Q: What does r2SCAN-D4//ωB97X-D3(BJ) give for the gas-phase protolysis Rh(EtCp)(chd) + PH3 → Rh(PH2)(chd) + EtCpH (EtCpH: 1-ethylcyclopentadiene, chd: 1,3-cyclohexadiene) (remark: the same calculation in ωB97M-V missed its lab check on activation energies; the saddle lies below the separated products)?
A: The enthalpy of the singlet transition state relative to the separated reactants at 298 K is 81.7 kJ/mol.

Q: What does r2SCAN-D4//ωB97X-D3(BJ) give for the Sc(N(CH3)2)2(SiH3) + HN(CH3)2 product channel of the gas-phase Sc(N(CH3)2)3 + SiH4 reaction (remark: not checked against measurements; the saddle lies below the separated products)?
A: The enthalpy of the singlet transition state relative to the separated reactants at 298 K is 24.1 kJ/mol.

Q: What does PBE0-D3(BJ)//ωB97X-D3(BJ) give for the gas-phase protolysis Pt(CH3)(cod)F + HF → Pt(cod)F2 + CH4 (cod: 1,5-cyclooctadiene) (remark: the same calculation in ωB97M-V missed its lab check on activation energies)?
A: The enthalpy of the singlet transition state relative to the separated reactants at 298 K is 113.7 kJ/mol.

Q: What does PW6B95-D3(BJ)//ωB97X-D3(BJ) give for the gas-phase protolysis SiHCl2F + HF → SiCl2F2 + H2 (remark: the same calculation in ωB97M-V missed its lab check on activation energies)?
A: The enthalpy of the singlet transition state relative to the separated reactants at 298 K is 128.3 kJ/mol.